DFT-r2SCAN predicts that ScAl$_{2}$GaN$_{4}$ (Cmmm) has a V/N of 9.4 Å^3/atom.
PET-OMat-S (machine-learned potential) predicts that UNiGa$_{5}$ (P4/mmm) (remark: not the ground state; without LO-TO splitting) has an ω$_{max}$(Γ) of 229 1/cm.
DFT-r2SCAN gives Pt2CuSi (Fmmm) an average DOS within approximately ±0.2 eV of the Fermi level of 0.258 states/eV per atom.
r2SCAN+D3(BJ) gives WS$_{2}$ (R$\bar{3}$m) a crystal density of 7.662 g cm⁻³, an avg. NN distance r$_{NN}$ of 2.416 Å, an a of 3.203 Å, a cell parameter along the c axis of 18.15 Å and an average nearest-neighbor distance at the 6-coordinate W site of 2.416 Å. Experimentally, WS2 (C7, P63/mmc) has a density of 7.5 g/cm³.
DFT-r2SCAN predicts that TaNb2Mo2W6 (Cm) (-3% biaxial strain in the (100) plane, other dimensions held) has an average DOS within approximately ±0.4 eV of the Fermi level of 0.404 states/eV per atom, a ΔE vs. the undeformed cell of 62.26 meV/atom and a mean biaxial stress (tension positive) of -21.85 GPa.
MACE-MPA-0 (machine-learned potential) predicts that Ga$_{7}$NP$_{6}$ (R3m) has a Hill shear modulus of 37.81 GPa, a Young's modulus E in the Hill approximation of 97.93 GPa, a C11 of 129.9 GPa, a C12 of 58.29 GPa, a C13 of 46.40 GPa and a C33 of 155.1 GPa.
MACE-MPA-0 (machine-learned potential) predicts that MnCoPt$_{6}$Ni$_{6}$ (Cm) has a ΔH$_{f}$ of -0.03 eV atom⁻¹.
rMS-RPBEl predicts that WP$_{4}$ (C2/c) has an average DOS within approximately ±0.2 eV of the Fermi level of 0.090 states/eV per atom.
DFT-PBEsol gives Mn$_{3}$Ru$_{4}$Zn (R$\bar{3}$m) (remark: without LO-TO splitting) an ω$_{max}$(Γ) of 254 1/cm.
DFT-r2SCAN gives NaCl-type YSe ([001] axis strained by +1.6%, remaining dimensions unchanged) an average DOS within approximately ±0.2 eV of the Fermi level of 0.500 states/eV per atom, an avg. Fermi velocity v$_{F}$ of 8.351 10⁵ m/s, a ΔE vs. the undeformed cell of 3.574 meV/atom and a uniaxial stress (+ tensile, − compressive) of 2.925 GPa.
DFT-HSE06 predicts that CoPd$_{4}$Zn (P4/mmm) (under 3 GPa pressure) has an average DOS within approximately ±0.2 eV of the Fermi level of 0.282 states/eV per atom, a spin polarisation in the vicinity of the Fermi level of -26.96 % and a maximum spin magnetic moment on a single atom of 2.458 Bohr magnetons.
DFT-PBEsol predicts that Au$_{3}$Ni$_{4}$In$_{2}$ (C2/m) (biaxially strained by -1% in the (001) plane) has a theoretical VBM–CBM gap of 0.00 eV.